DFT results

SrEuMg2Bi4 [Cmcm]; GGA-PBEsol; crystallographic density Dx: 7.833 g cm⁻³; average nearest-neighbor distance ⟨dNN⟩: 3.161 Å; unit-cell parameter a: 6.488 Å; unit-cell parameter b: 22.65 Å; c-axis lattice parameter: 6.487 Å; mean bond length at the Eu site for 12-fold coordination: 3.590 Å
Ag-Pt-Au-Al compound AgPt3Au4Al8 [P1]; r²SCAN; crystallographic density Dx: 10.61 g cm⁻³; average nearest-neighbor distance ⟨dNN⟩: 2.530 Å; unit-cell parameter a: 5.929 Å; unit-cell parameter b: 6.392 Å; c-axis lattice parameter: 7.006 Å; mean bond length at the Ag site for 11-fold coordination: 2.846 Å